The (10-10) surface plane of kotulskite (PdTe) (14.4 Å thick) was studied in rev-vdW-DF2, where its vacuum work function equals 4.95 eV.